First-principles data

When a neutral vacancy on the Mn sublattice (next to 6 Mn and 8 Nb) in tetragonal AlMn5Nb4 (#123) (40-atom host supercell, chemical potentials taken from the elemental phases) is calculated with r2SCAN (remark: doubtful), the formation energy is 1.58 eV. When a neutral vacancy on the Zn sublattice in orthorhombic ordered Mg0.25Cd0.25Zn0.5O (#25) (32-atom host supercell, chemical potentials taken from the elemental phases) is calculated with vdW-DF-cx (remark: doubtful: it includes the strain energy of another functional's geometry), the formation energy is 6.24 eV. When a neutral As-on-Sb antisite (site 1 of 4) in Al8As3Sb5 (Pm) (64-atom cell, from the pure elements) is calculated with HSE06 (remark: doubtful: it includes the strain energy of another functional's geometry), the formation energy is -0.67 eV. When a neutral vacancy on the O sublattice (site 8 of 12) in triclinic O12V5 (#1) (supercell of 34 atoms, under oxygen-rich conditions) is calculated with HSE06, the formation energy is 1.75 eV. We ran PBEsol on a neutral N vacancy (site 6 of 8) in YSc6InN8 (R3m) (48-atom cell, from the pure elements) and found that its formation energy is 1.60 eV. When a neutral vacancy on the Ti sublattice in tetragonal Al6ScTi (#123) (64-atom host supercell, chemical potentials taken from the elemental phases) is calculated with vdW-DF (remark: doubtful: it includes the strain energy of another functional's geometry), the formation energy is 0.92 eV. We ran vdW-DF-C09 on neutral interstitial Ba in trigonal ordered Ba0.5Sr0.5PdGa (#164) (24-atom host supercell, chemical potentials taken from the elemental phases) (remark: doubtful: it includes the strain energy of another functional's geometry) and found that its formation energy is 1.44 eV. We ran r2SCAN+D3(BJ) on a neutral vacancy on the O sublattice in double perovskite GaO6Sr2Ta (#225) (40-atom host supercell, chemical potentials taken from the elemental phases) and found that its formation energy is 5.96 eV. When a neutral vacancy on the Mg sublattice in hexagonal Mg3Rh2RuSn3 (#189) (27-atom host supercell, chemical potentials taken from the elemental phases) is calculated with r2SCAN+SOC (remark: doubtful: it includes the strain energy of another functional's geometry), the formation energy is 1.87 eV. We ran HSE06 on a neutral S-on-P antisite in CoPS (Pmn21) (24-atom cell, from the pure elements) (remark: doubtful: it includes the strain energy of another functional's geometry) and found that its formation energy is 1.09 eV. When a neutral vacancy on the Se sublattice (next to 3 Sb) in a sheet of InSSbSe2 (35-atom host supercell, chemical potentials taken from the elemental phases) is calculated with r2SCAN, the formation energy is 1.49 eV. We ran rVV10 on a neutral O vacancy (5-fold site) in MgSnO2 (Aem2) (32-atom cell, from the pure elements) and found that its formation energy is 5.68 eV. When a neutral vacancy on the Nb sublattice (site 1 of 2) in monoclinic ordered Hf0.5Ti0.5NbO4 (#6) (24-atom host supercell, chemical potentials taken from the elemental phases) is calculated with r2SCAN+D3(BJ), the formation energy is 6.34 eV. We ran PBEsol on a neutral Ni vacancy in NiCo2Te4 (I41/amd) (28-atom cell, from the pure elements) (remark: doubtful: it relaxed to a cell whose proportions differ from the given one's by over 8%) and found that its formation energy is 0.51 eV. We ran LDA on neutral interstitial La in tetragonal La9ScSn2 (#123) (24-atom host supercell, chemical potentials taken from the elemental phases) (remark: doubtful: it includes the strain energy of another functional's geometry) and found that its formation energy is 1.86 eV. We ran PET-OMat-S (machine-learned potential) on neutral Pd on the Ga site in tetragonal CuGaPd6 (#123) (32-atom host supercell, chemical potentials taken from the elemental phases) and found that its formation energy is 1.58 eV. We ran HSE06 on a neutral Ga vacancy in In6Ga (C2/m) (28-atom cell, In-rich) (remark: doubtful: it includes the strain energy of another functional's geometry) and found that its formation energy is 0.36 eV. We ran PET-OMat-S (machine-learned potential) on a neutral vacancy on the Ga sublattice (site 3 of 4) in monoclinic Al2Ga4N5P (#8) (36-atom host supercell, chemical potentials taken from the elemental phases) and found that its formation energy is 4.16 eV. When a neutral vacancy on the P sublattice in monoclinic InNaP (#12) (36-atom host supercell, chemical potentials taken from the elemental phases) is calculated with PBEsol (remark: doubtful), the formation energy is 1.33 eV. When neutral Zr on the Sc site in tetragonal Ga9Sc2Zr (#123) (24-atom host supercell, chemical potentials taken from the elemental phases) is calculated with PBEsol, the formation energy is 0.10 eV. When a neutral vacancy on the Sn sublattice (site 3 of 5) in trigonal Au2BiCu4Sn5 (#156) (36-atom host supercell, chemical potentials taken from the elemental phases) is calculated with PBEsol, the formation energy is 1.57 eV. We ran r2SCAN on a neutral vacancy on the Cu sublattice in cubic Ba4Cu3O6Se (#229) (28-atom host supercell, chemical potentials taken from the elemental phases) and found that its formation energy is 1.56 eV. We ran PET-OMat-S (machine-learned potential) on a neutral N vacancy (site 4 of 7) in Ga4Al4N7P (Cm) (32-atom cell, from the pure elements) and found that its formation energy is 3.30 eV. We ran PET-MAD-S 1.6 (machine-learned potential) on neutral interstitial Cu in trigonal Al3CuLa3Si2 (#157) (27-atom host supercell, chemical potentials taken from the elemental phases) and found that its formation energy is 1.34 eV. When neutral As on the Co site in orthorhombic AsCoNi (#62) (24-atom host supercell, chemical potentials taken from the elemental phases) is calculated with PBEsol, the formation energy is 2.95 eV. When a neutral vacancy on the Sr sublattice in triclinic AsBiO5Sr (#2) (32-atom host supercell, chemical potentials taken from the elemental phases) is calculated with BEEF-vdW (remark: doubtful: it includes the strain energy of another functional's geometry), the formation energy is 10.34 eV. When a neutral Al-on-V antisite in AlVO4 (Pnc2) (24-atom cell, from the pure elements) is calculated with HSE06, the formation energy is 2.80 eV. We ran optPBE-vdW on neutral As on the B site in tetragonal Al2As3B (#119) (30-atom host supercell, chemical potentials taken from the elemental phases) (remark: doubtful: it includes the strain energy of another functional's geometry) and found that its formation energy is 0.27 eV. We ran r2SCAN on a neutral H interstitial in CuInGa4Se8 (P-42m) (28-atom cell, from the pure elements) and found that its formation energy is 1.59 eV. When a neutral vacancy on the Pd sublattice (site 1 of 3) in orthorhombic MnPd5 (#38) (supercell of 36 atoms, under palladium-rich conditions) is calculated with SCAN+rVV10 (remark: doubtful: it includes the strain energy of another functional's geometry), the formation energy is 1.09 eV. When a neutral vacancy on the H sublattice in trigonal CoC6N6H3 (#162) (32-atom host supercell, chemical potentials taken from the elemental phases) is calculated with HSE06 (remark: doubtful: it includes the strain energy of another functional's geometry), the formation energy is 4.28 eV. We ran vdW-DF on a neutral N interstitial in Hf2Pd (Fd-3m) (24-atom cell, Hf-rich) (remark: doubtful: it includes the strain energy of another functional's geometry) and found that its formation energy is -4.45 eV.